Task: estimate the DFT (r2SCAN) result for InGa3As2SbP in Pm.
Answer: highest zone-centre vibration of the computed cell 323.1 cm⁻¹ and energy of mixing from InGa3As2Sb2 and InGa3As2P2 in the Amm2 structure 26.65 meV/atom

Q: What does r2SCANh give for NiPdF6 in R-3 (under +0.75% shear between [0001] and [11-20])?
A: The theoretical band gap is 2.9 eV.

Task: estimate the DFT-LDA result for Ga4Sr2BaO9 in R32 (in the unit cell of BaSr2In4O9).
Answer: theoretical smallest direct gap 0.734 eV

Q: What does BEEF-vdW give for Sn2Zn4Cd3Mg3 in I4/mmm?
A: The volume is 21 Å³ per atom.

Q: What does hybrid DFT (HSE06) give for Li5Mn in Cmmm (remark: not the ground state; doubtful: it relaxed to a cell whose proportions differ from the given one's by over 8%)?
A: The volume is 20 Å³ per atom.

Task: estimate the MACE-MPA-0 (machine-learned potential) result for L12 Pt3Zn (remark: without LO-TO splitting).
Answer: highest zone-center phonon frequency 174 cm⁻¹

Q: What does DFT (r2SCAN) give for CuKCl2 in I-42d?
A: The theoretical band gap is 1.8 eV.

Task: estimate the PBEsol+SOC result for SrMgCu2Ge2 in P-3m1.
Answer: density of states within about 0.2 eV of the Fermi level 0.413 states/eV per atom

Q: What does mTASK give for MgHgZn2Te4 in I-4?
A: The theoretical band gap is 1.9 eV.

Q: What does DFT (PBEsol) give for Cu2MgSe2 in R-3m?
A: The elastic constant C33 is 177.0 GPa, the elastic constant C44 is 25.48 GPa, the Poisson's ratio (Hill average) is 0.323, the longitudinal speed of sound in a polycrystal is 4.513 km/s, the transverse speed of sound in a polycrystal is 2.306 km/s and the elastic Debye temperature is 295.3 K.

Task: estimate the r2SCAN+D3(BJ) result for BiLi2RbBr3Cl3 in P1.
Answer: theoretical band gap 4.0 eV

Task: estimate the DFT (r2SCAN) result for Au2Te2S in C2/m.
Answer: theoretical band gap 0.0 eV